Computed values

| compound | space group | case | theory | surface energy σ [J/m²] |
|---|---|---|---|---|
| Bi$_2$FeO$_6$ (bismuth iron oxide) | P4$_2$/mnm, tetragonal | (001) surface, top layer a half-occupied layer of FeO$_2$, then BiO$_2$ | r2SCAN | 0.43 |
| nickel trialuminide (110) surface | Pnma, orthorhombic | top layer NiAl, then 2 Al | r2SCAN | 1.40 |
| Nb$_4$VS$_8$ (niobium vanadium sulfide) | P6$_3$/mmc, hexagonal | (0001) surface, top layer a half-occupied layer of V, then 4 S | r2SCAN | 0.74 |
| pentamagnesium digallide (010) surface | Ibam, orthorhombic | top layer a half-occupied layer of Mg, then Mg and Ga | r2SCAN | 0.87 |
| TlFe$_2$S$_2$ (thallium iron sulfide) | Cmcm, orthorhombic | (150) surface, top layer S, then TlFe$_2$ | r2SCAN | 0.49 |
| C16H20CoN14S2 | P-1 | (111) surface, ending in S (out of HNS) over CH, HN (out of HNS) and CH2 | r²SCAN+rVV10 | 0.16 |
| La-Ag-In compound LaAgIn$_5$ | P4/mmm, tetragonal | (001) surface, top layer a half-occupied layer of Ag, then 2 In | r2SCAN | 0.74 |
| Sc2VIr5B2 | P4/mbm | (110) surface, ending in half a plane of V over ScIr2 | r2SCAN | 2.58 |
| Ba3B2N4 | P212121 | (011) surface, ending in Ba over N | r2SCAN | 0.74 |
| monoclinic GaAlO$_3$ (100) surface | C2/m, monoclinic | top layer O, then AlO | r2SCAN | 0.84 |
| BeAlSiO4(OH) | P21/c | (001) surface, ending in H over O | r2SCAN | 1.83 |
| CuMg$_2$AlSe$_4$ (copper magnesium aluminum selenide) | I-42m, tetragonal | (001) surface, top layer a half-occupied layer of Mg, then 2 Se | r2SCAN | 0.76 |
| Ce-Sn compound CeSn$_3$ | Pm-3m, cubic | (100) surface, top layer a half-occupied layer of CeSn, then 2 Sn | r2SCAN | 0.91 |
| Ca4Ag3Bi | R-3m | (01-18) surface, ending in Ag over Ca | r2SCAN | 0.60 |
| nickel monophosphide (100) surface | Cmc2$_1$, orthorhombic | top layer P, then Ni | r2SCAN | 1.00 |
| CuZn$_2$GaTe$_4$ (copper zinc gallium telluride) | I-42m, tetragonal | (101) surface, top layer a half-occupied layer of Cu, then Te | r²SCAN+rVV10 | 0.58 |